Simulation summary

Within r²SCAN, Hf substituting for Sc in ScIrAu2 (P4/mmm) (1 in 8) is found to have a DOS near E$_{F}$ (about ±0.4 eV) of 0.194 states/eV per atom. Within HSE06, the neutral barium vacancy (V$_\text{Ba}$) (3-fold site) in AsBa$_{2}$GeN (P2$_{1}$/m, monoclinic) (40-atom cell, from the pure elements) (remark: doubtful: it includes the strain energy of another functional's geometry) is found to have a defect formation energy of 3.91 eV. Au$_{2}$Se$_{4}$SiSr (I222, orthorhombic) was studied in PBEsol (remark: without LO-TO splitting), where its highest Γ-point phonon frequency equals 403 1/cm. An iodine substitutional on chlorine (I$_\text{Cl}$) in BiCdClS$_{2}$ (C2/m, monoclinic) (1 in 6) was studied in HSE06, where its calculated largest spacing between adjacent energy levels near the Fermi level equals 2.618 eV and its calculated gap between the highest occupied and lowest unoccupied levels equals 2.618 eV. Within HSE06, a 2D sheet of CaClSTl (R3m, rhombohedral) (1 layer) is found to have an effective mass of electrons of 0.88 m₀. Within HSE06, Cd2SnSiP4 (I-4) is found to have a calculated bandgap energy of 1.97 eV. A tin substitutional on gallium (Sn$_\text{Ga}$) (next to 4 Sb) in Al$_{2}$AsGa$_{4}$Sb$_{5}$ (P1, triclinic) (1 in 12) was studied in PBEsol (remark: doubtful), where its substitutional energy equals 0.85 eV. Within HSE06, a bromine substitutional on chlorine (Br$_\text{Cl}$) in ClH$_{2}$LuO$_{2}$ (Pnma, orthorhombic) (1 in 8) is found to have a calculated largest spacing between adjacent energy levels near the Fermi level of 6.126 eV and a calculated gap between the highest occupied and lowest unoccupied levels of 6.126 eV.